{"compound": "WNi2", "space_group": "Cmcm", "method": "HSE", "lowest optical phonon at the zone centre (negative if imaginary) [cm⁻¹]": 123.4}
{"compound": "Mn2Pd3Cu", "space_group": "P4/mmm", "method": "GGA-PBEsol", "volume [Å³ per atom]": 13.6}
{"compound": "Nb3W2TiC3", "space_group": "R3, no. 146", "method": "MACE-MPA-0 (machine-learned potential)", "volume [Å³ per atom]": 13.3}
{"compound": "WMoS3Te", "space_group": "P3m1", "method": "r²SCAN+D3(BJ)", "formation energy [eV per atom]": -0.75}